First-principles data

## elementary step CH3C(CH3)OH* + * → CH3C(CH2)OH* + H* on Ru(0001)
optB88-vdW//rev-vdW-DF2 results
remark: not checked against measurements
reaction energy (each species adsorbed separately): -0.37 eV

## CH3OH* + F* → CH3O* + HF* on Mo(321)
optB88-vdW//rev-vdW-DF2 results
remark: not checked against measurements
reaction energy (each species adsorbed separately): 0.42 eV